Computed values

Compound	Theory	Remark	Segregation energy of the defect from the NiAl lattice interior (negative = trapped at the boundary) [eV]
Σ3 (112)[1-10] symmetric tilt grain-boundary diffusion of the substitutional Ta–vacancy pair, vacancy on Ni sites, in CsCl-type NiAl	r2SCAN	not checked against measurements	-0.97